Computed values

* the gas-phase reaction PCl2(NEt2) → PCl2 + NEt2: PBE0-D3(BJ) r(P-N), leaving ligand, reactant geometry 1.649 Å, total Mayer-Wiberg bond order to the leaving ligand 1.05, reciprocal of the compliance constant of the bond that breaks 484 N/m, Bader charge of the leaving ligand in the reactant -0.64 e, unrelaxed electronic dissociation energy 328 kJ mol⁻¹
* gas-phase reaction PH2(NEt2) → PH2 + NEt2: PBE0-D3(BJ) r(P-N), leaving ligand, reactant geometry 1.700 Å, total Mayer-Wiberg bond order to the leaving ligand 0.96, reciprocal of the compliance constant of the bond that breaks 368 N/m, Bader charge of the leaving ligand in the reactant -0.68 e, unrelaxed electronic dissociation energy 291 kJ mol⁻¹
* the gas-phase reaction PMe2(NCO) → PMe2 + NCO: PBE0-D3(BJ) r(P-N), leaving ligand, reactant geometry 1.717 Å, total Mayer-Wiberg bond order to the leaving ligand 0.82, reciprocal of the compliance constant of the bond that breaks 311 N/m, Bader charge of the leaving ligand in the reactant -0.78 e, unrelaxed electronic dissociation energy 390 kJ mol⁻¹
* gas-phase reaction P(NMe2)3 → P(NMe2)2 + NMe2: PBE0-D3(BJ) r(P-N), leaving ligand, reactant geometry 1.734 Å, total Mayer-Wiberg bond order to the leaving ligand 0.83, reciprocal of the compliance constant of the bond that breaks 336 N/m, Bader charge of the leaving ligand in the reactant -0.68 e, unrelaxed electronic dissociation energy 320 kJ mol⁻¹
* gas-phase reaction PMe2(NHtBu) → PMe2 + NHtBu: PBE0-D3(BJ) r(P-N), leaving ligand, reactant geometry 1.703 Å, total Mayer-Wiberg bond order to the leaving ligand 0.95, reciprocal of the compliance constant of the bond that breaks 350 N/m, Bader charge of the leaving ligand in the reactant -0.71 e, unrelaxed electronic dissociation energy 328 kJ mol⁻¹